At the r2SCAN+rVV10 level, SnBi4Sb4Se (space group I4) shows a formation energy per atom of -0.07 eV per atom. According to HSEsol, Li2Ti3Pd2AuIn3 (space group I-4m2) has a formation energy per atom of -0.49 eV per atom.